DFT results

At the B3LYP-D4/C-PCM level, the second transition state in the aqueous cleavage of the Si-O bond of Si(OH)2F-OSiH3 (a cluster model of SiO2) by OH⁻ (no further explicit waters, etchant at 1 mol/L, associative path; at this point: Si-O breaks) shows a length of the Si–O bond to the leaving group of 2.561 Å and an imag. freq. (abs. value) of 113 1/cm.

According to DFT-HSE06, interstitial H next to interstitial H in monoclinic HfO2 (P21/c) (charge -1, spin 1/2, about Ci symmetry, nucleus: O with 4 Hf at 2.10 to 2.26 Å and 1 H at 2.37 Å, 2.37 Å from the atom with the most spin, mean of 2 alike) (remark: this charge is never the stable one) has a p-orbital spin population in the atom's PAW sphere of 0.013 electrons.

According to DFT-r2SCAN, F occupying the oxygen site in amorphous 4:2:3 In-Ga-Zn oxide (mean over sites, Fermi level at the conduction band minimum, against ½F2 and ½O2) (remark: a learned potential made the glass; not checked against measurements; some of its traps are shallow in r2SCAN, and may ionise in a larger cell) has an E_f (q = -1) of 0.69 eV.

According to r2SCAN-D4//PBE0-D3(BJ), the gas-phase reaction SeCl(NCO) → SeCl + NCO (remark: not checked against measurements) has a bond dissociation enthalpy, ΔH_298 of 235.7 kJ mol⁻¹.

At the r2SCAN+rVV10 level, H on S's site in 3R-MoS2 (R3m) (on the 3a site with 3 Mo neighbours at a mean 2.40 Å) (remark: the spin is unsure) shows a no. of unpaired electrons for defect charge +1 of 0.0, a no. of unpaired electrons for defect charge 0 of 1, a no. of unpaired electrons for defect charge -1 of 2, a H local moment for q = 0 (PAW sphere) of -0.01 Bohr magnetons and a H local moment for q = -1 (PAW sphere) of -0.02 Bohr magnetons.

According to r2SCAN on HSE06 geometries, the H–C complex (H_i–C_Al) in α-Al2O3 (charge -1, spin 1/2, about C1 symmetry, nucleus: O with 1 C at 1.42 Å and 3 Al at 1.93 to 2.02 Å, 1.42 Å from the atom with the most spin) (remark: this charge is never the stable one) has a C_Q(¹⁷O) of -7.75 MHz and a site spin magnetisation (Voronoi-cell integration) of 0.059 electrons.

According to CCSD(T)//ωB97X-D3(BJ), gaseous SiBr2I (name: dibromoiodosilyl radical) has an adiabatic IP of 7.43 eV.

At the r2SCAN with HSE06 band edges level, a substitutional Fe atom in cubic diamond (C) (remark: less sure for a partly filled d or f shell; the host's gap may be too narrow; this method missed its lab check) shows a (+/0) defect level above the top of the valence band of 0.49 eV, a (+/0) defect level below the bottom of the conduction band of 4.80 eV, a (0/−) defect level above the top of the valence band of 4.20 eV and a (0/−) defect level below the bottom of the conduction band of 1.10 eV.

According to HSE06 on r2SCAN+rVV10 geometries, polar orthorhombic Hf0.5Zr0.5O2 (space group 29) with cation-site Pb at 6.25% and compensating O vacancies on 3.12% of the O sublattice (stress-free, one quasi-random Hf15Zr15Pb2O62 cell, uniform polarization reversal with oxygen crossing the cation planes, through Pbcm) has a calculated electronic band gap (at the transition state) of 4.09 eV.

At the rev-vdW-DF2 level, an adlayer of N(CH3)2 on the Si-terminated (111) surface of C54 TiSi2 (1.36 nm² cell) (remark: the surface itself rearranges; may be far too high, as forms that rebuild the surface were set aside) shows a work function Φ at 6.6 nm⁻² of 3.28 eV, an adsorbate Bader charge, averaged over the adlayer, at 6.6 adsorbates/nm² of -0.77 e, a work function Φ at 7.3 nm⁻² of 3.17 eV, an adsorbate Bader charge, averaged over the adlayer, at 7.3 adsorbates/nm² of -0.78 e, a work function Φ at 8.1 nm⁻² of 3.04 eV and an adsorbate Bader charge, averaged over the adlayer, at 8.1 adsorbates/nm² of -0.79 e.

According to TASK, oxygen vacancy (V_O) close to the interface between amorphous Al2O3 and amorphous InGaZnO4 (1.5 Å into the amorphous InGaZnO4 from interface 1, at a site bonded to 1 Ga + 2 In) (remark: one site in one model; a nearby site is lower; a lower state of another sort isn't counted; the carrier is trapped on other atoms nearby; a lower structure may be missing; the same calculation in HSE06 missed its lab check) has an effective Hubbard correlation energy U of the defect at charge +1 of 0.01 eV.

At the HSE06-D3(BJ)//r2SCAN+rVV10 level, the reaction [C5H7O2]* + Ru(PhEt)(Et-chd) → [C5H7O2]Ru(PhEt)* + Et-chd (Ru(PhEt)(Et-chd) = (1-ethyl-1,4-cyclohexadiene)(ethylbenzene)ruthenium) at a full inhibitor layer of acetylacetone (enol) (bound by Hacac + NH2* → C5H7O2* + NH3; 3.4 per nm²), less one molecule per cell, on a-Si3N4 with 4.3 NH2/nm² and 4.3 NH/nm² (1.16 nm² cell) (remark: not checked against measurements; its edge-sharing tetrahedra may be unusually reactive; one patch of a glass that a learned potential made; the slab has a lower form) shows an overall energy change of reaction from isolated reactants to isolated products of 2.29 eV.

According to RPBE at r2SCAN's lattice, N on O's site next to interstitial H in monoclinic ZrO2 (P21/c) (charge +2, at a 3-fold site of O, C1 symmetry) has a d(H···O) from the defect H to the closest acceptor it faces of 2.162 Å and a d(N–H) at the defect of 1.026 Å.

According to r2SCAN-D4//ωB97X-D3(BJ), gaseous CoOI2 (name: diiodooxocobalt) (remark: a ground state's spin is unsure; an electronic state is unsure) has an electronic energy of the quartet relative to the sextet of -0.56 eV.

At the PBEsol + Landauer transport level, interstitial O at the Σ11 (113)[1-10] symmetric tilt grain boundary in L12 Al3Sc (0.9 solute atoms per nm²) (remark: the same calculation in r2SCAN missed its lab check on pure metals' clean boundaries; may not be converged) shows a segregation-induced change in GB specific resistance of -0.010 fΩ m², an AR of 1.71 fΩ m², an average probability of electron reflection of 49.5 % and an area-normalised Landauer conductance, G/A of 0.2901 ×10¹⁵ S/m².

According to DFT-r2SCAN, an In atom (neighbours O at 2.12, 2.15, 2.16, 2.20 and 2.28 Å; nearest metal Ga at 3.19 Å; 2.05 Å from the defect) at an O vacancy (charge +1; the missing O was bonded to 3 In; nearest metals In at 1.9 Å, In at 2.0 Å, In at 2.2 Å, Zn at 3.1 Å and In at 3.2 Å) in InGaZnO4 in the amorphous state (remark: a learned potential made the glass; it may ionize in a larger cell; this form is never the stable one in HSE06) has a site-projected s spin magnetisation (PAW sphere) of 0.011 electrons, a p-orbital spin population in the atom's PAW sphere of 0.008 electrons and a local d spin magnetization in the PAW sphere of 0.006 electrons.